Simulation summary

ωB97M-V/SMD//B3LYP-D4 run on the aqueous oxidation of the Si-Si bond of Si(OH)-Si at a corner of a ten-atom cage cut from silicon and capped with H, as on a (111) face (a cluster model of silicon) by H2O2 with F⁻, 3 further explicit waters, etchant at 1 mol/L, its parts already together, multistep oxidation (remark: this method missed its lab check) finished: Gibbs energy change ΔG for forming the prereaction complex from the separated reactants at 25 °C = 8.8 kJ mol⁻¹, ΔG_IM relative to the sum of the isolated reactants (adduct intermediate, T = 25 °C) = 54.1 kJ mol⁻¹, ΔG‡ of TS2 for Si–O formation with Si–Si cleavage, O–O cleavage and H transfer at 25 °C, measured from the separated reactants = 74.3 kJ mol⁻¹, relative Gibbs energy of the post-reaction complex (25 °C, separated reactants as zero) = -489.8 kJ mol⁻¹
LC-ωPBE-D3(BJ)/SMD//B3LYP-D4 run on H3O⁺-mediated Si–N bond hydrolysis in SiF3–NHSi(CH3)3 (SiCN cluster model) in aqueous solution, microsolvated by 3 extra waters, 1 mol/L etchant, associative route (remark: this method missed its lab check; probably too high, as the hydronium must stay beside the bond) finished: Gibbs energy change ΔG for forming the prereaction complex from the separated reactants at 25 °C = 35.0 kJ mol⁻¹, relative Gibbs energy of intermediate 1 (adduct, 25 °C, separated reactants = 0) = 53.6 kJ mol⁻¹, Gibbs free energy of the second intermediate (adduct) relative to the separated reactants at 25 °C = 0.9 kJ mol⁻¹, free energy of the third activated complex (H transfer) relative to the sum of the individual reactant free energies at 25 °C = 8.5 kJ mol⁻¹, G_rel of the 3rd intermediate (adduct, T = 25 °C, zero at isolated reactants) = -8.0 kJ mol⁻¹, Gibbs free energy of TS4 (Si–N cleavage and H transfer) relative to the separated reactants at 25 °C = 41.5 kJ mol⁻¹
ωB97M-V/SMD//B3LYP-D4 run on Si-Si bond-breaking attack of HF2⁻(aq) on the Si(SiH3)(OH)2-SiH3 cluster model of silicon, microsolvated by 6 extra waters, 1 mol/L etchant, associative route (remark: this method missed its lab check) finished: Gibbs energy change ΔG for forming the prereaction complex from the separated reactants at 25 °C = 17.2 kJ mol⁻¹, Gibbs free energy change at 25 °C from the separated reactants to transition state 1 (Si-F bond-forming step) = 45.5 kJ mol⁻¹, relative Gibbs energy of intermediate 1 (adduct, 25 °C, separated reactants = 0) = 35.4 kJ mol⁻¹, ΔG(separated reactants → TS2) for Si–Si bond cleavage at 25 °C = 57.1 kJ mol⁻¹, ΔG of the second intermediate vs. separated reactants (bond broken, new group bound to the center, 25 °C) = 38.8 kJ mol⁻¹, free energy of the third activated complex (H transfer) relative to the sum of the individual reactant free energies at 25 °C = 40.9 kJ mol⁻¹
PBE0-D3(BJ)/SMD//B3LYP-D4 run on aqueous cleavage of the Si-O bond of Si(OH)3-OSO2OH (a cluster model of SiO2 in sulfuric acid) by H3PO4 with H3O⁺, 3 more waters included explicitly, 1 mol dm⁻³ etchant with its components already associated, proceeds associatively (remark: this method missed its lab check) finished: Gibbs energy change ΔG for forming the prereaction complex from the separated reactants at 25 °C = -22.4 kJ mol⁻¹, ΔG_TS1 referenced to the separate reactants (Si–O bond making and H transfer, T = 25 °C) = 25.6 kJ mol⁻¹, relative Gibbs energy of intermediate 1 (adduct, 25 °C, separated reactants = 0) = 15.7 kJ mol⁻¹, ΔG of TS2 vs. separated reactants (H transfer, 25 °C) = 9.1 kJ mol⁻¹, Gibbs free energy of the second intermediate (adduct) relative to the separated reactants at 25 °C = 4.1 kJ mol⁻¹, G(TS3, Si-O breaking) − ΣG(isolated reactants) at 25 °C = 7.1 kJ mol⁻¹
ωB97M-V/SMD//B3LYP-D4 run on the aqueous cleavage of the Si-O bond of Si(GeH3)3-OH (a cluster model of SiGe) by acid hydrolysis with H3O⁺, 3 further explicit waters, etchant at 1 mol/L, associative path (remark: this method missed its lab check; probably too high, as the hydronium must stay beside the bond) finished: Gibbs energy change ΔG for forming the prereaction complex from the separated reactants at 25 °C = 31.8 kJ mol⁻¹, ΔG_IM relative to the sum of the isolated reactants (adduct intermediate, T = 25 °C) = 61.8 kJ mol⁻¹, relative Gibbs energy of the post-reaction complex (25 °C, separated reactants as zero) = 27.5 kJ mol⁻¹
PBE0-D3(BJ)/SMD//B3LYP-D4 run on aqueous cleavage of the Si-O bond of Si-OH at a corner of the cage Si4O6, whose other corners bear H (a cluster model of SiO2) by H3PO4, microsolvated by 3 extra waters, 1 mol/L etchant, associative route (remark: this method missed its lab check) finished: Gibbs energy change ΔG for forming the prereaction complex from the separated reactants at 25 °C = 3.1 kJ mol⁻¹, Gibbs free energy change at 25 °C from the separated reactants to transition state 1 (Si-O bond-forming step) = 40.0 kJ mol⁻¹, relative Gibbs energy of intermediate 1 (adduct, 25 °C, separated reactants = 0) = 32.5 kJ mol⁻¹
ωB97M-V/C-PCM//B3LYP-D4 run on aqueous HO2⁻ etch step that breaks the Si-N bond of the SiCN model cluster Si(CH3)2(NH2)-NHSiH3 but not the etchant's O-O bond, microsolvated by 3 extra waters, 1 mol/L etchant, associative route (remark: this method missed its lab check) finished: Gibbs energy change ΔG for forming the prereaction complex from the separated reactants at 25 °C = 19.9 kJ mol⁻¹, Gibbs free energy change at 25 °C from the separated reactants to transition state 1 (Si-O bond-forming step) = 71.0 kJ mol⁻¹, ΔG_IM relative to the sum of the isolated reactants (adduct intermediate, T = 25 °C) = 55.0 kJ mol⁻¹, free-energy change from the separated reactants to the second transition state (Si–N bond scission accompanied by hydrogen transfer) at 25 °C = 85.9 kJ mol⁻¹, relative Gibbs energy of the post-reaction complex (25 °C, separated reactants as zero) = 0.5 kJ mol⁻¹
ωB97M-V/C-PCM//B3LYP-D4 run on H2SO5-mediated oxidation of the SiGe model compound Si(GeH3)3–H at the Si–H bond in water, one-step oxidation by 1 molar preassociated etchant with 3 added explicit waters (remark: this method missed its lab check) finished: Gibbs energy change ΔG for forming the prereaction complex from the separated reactants at 25 °C = 40.0 kJ mol⁻¹, relative Gibbs energy of the post-reaction complex (25 °C, separated reactants as zero) = -386.2 kJ mol⁻¹
LC-ωPBE-D3(BJ)/SMD//B3LYP-D4 run on H3O⁺-mediated Zr–O bond hydrolysis in Zr(OH)3–OZr(OH)3 (ZrO2 cluster model) in aqueous solution, no additional explicit waters, 1 M etchant, hydrolysis path (remark: this method missed its lab check; includes the metal's uptake of water; the metal may hold too few waters; with so few waters the separated reactants lie too high, so the etchant seems too reactive; forms with a further bridge, which can be much lower, were left out) finished: Gibbs energy change ΔG for forming the prereaction complex from the separated reactants at 25 °C = -91.9 kJ mol⁻¹, Gibbs energy of activation Δ‡G from separated reactants (zirconium–oxygen bond cleavage, T = 25 °C) = -34.2 kJ mol⁻¹, relative Gibbs energy of the post-reaction complex (25 °C, separated reactants as zero) = -36.3 kJ mol⁻¹
ωB97M-V/SMD//B3LYP-D4 run on aqueous oxidation of the Ge-Ge bond of Ge(OH)2-Ge on an edge of a ten-atom cage cut from germanium and capped with H, as on a (100) face (a cluster model of germanium) by peracetic acid, stepwise oxidation mechanism, 3 additional explicit waters, etchant concentration 1 mol/L (remark: this method missed its lab check) finished: Gibbs energy change ΔG for forming the prereaction complex from the separated reactants at 25 °C = 14.8 kJ mol⁻¹, Gibbs free energy of the first transition state (Ge-O bond formation and 2 H transfers) relative to the separated reactants at 25 °C = 73.5 kJ mol⁻¹, relative Gibbs energy of intermediate 1 (adduct, 25 °C, separated reactants = 0) = 67.4 kJ mol⁻¹, ΔG of TS2 vs. separated reactants (H transfer, 25 °C) = 68.5 kJ mol⁻¹, Gibbs free energy of the second intermediate (adduct) relative to the separated reactants at 25 °C = 26.6 kJ mol⁻¹, relative Gibbs energy of the post-reaction complex (25 °C, separated reactants as zero) = -360.7 kJ mol⁻¹
ωB97M-V/C-PCM//B3LYP-D4 run on aqueous cleavage of the Si-O bond of Si(CH3)(OH)2-OH (a cluster model of a low-k organosilicate) by OH⁻, microsolvated by 3 extra waters, 1 mol/L etchant, associative route (remark: this method missed its lab check) finished: Gibbs energy change ΔG for forming the prereaction complex from the separated reactants at 25 °C = -2.6 kJ mol⁻¹, Gibbs free energy change at 25 °C from the separated reactants to transition state 1 (Si-O bond-forming step) = 47.5 kJ mol⁻¹, ΔG_IM relative to the sum of the isolated reactants (adduct intermediate, T = 25 °C) = 34.5 kJ mol⁻¹, ΔG(isolated reactants → transition state 2) for cleavage of the Si–O bond at 25 °C = 46.4 kJ mol⁻¹, relative Gibbs energy of the post-reaction complex (25 °C, separated reactants as zero) = -3.1 kJ mol⁻¹
r²SCAN-D4/SMD//B3LYP-D4 run on the aqueous cleavage of the Sn-O bond of Sn(OH)3-OIn(OH)2(H2O) (a cluster model of an oxide of In, Ga, Zn or Sn, such as IGZO or ITO) by F⁻, 3 further explicit waters, etchant at 1 mol/L, a path on which the metal first binds the new group (remark: this method missed its lab check; includes the metal's uptake of water; the metal may hold too few waters; forms with a further bridge, which can be much lower, were left out) finished: Gibbs energy change ΔG for forming the prereaction complex from the separated reactants at 25 °C = -96.6 kJ mol⁻¹, Gibbs free energy change at 25 °C from the separated reactants to transition state 1 (Sn-F bond-forming step) = -58.1 kJ mol⁻¹, relative free energy of the pre-cleavage intermediate carrying a new non-aqua ligand on the metal (25 °C, sum of isolated reactants set to zero) = -116.5 kJ mol⁻¹, relative Gibbs energy of the post-reaction complex (25 °C, separated reactants as zero) = -90.4 kJ mol⁻¹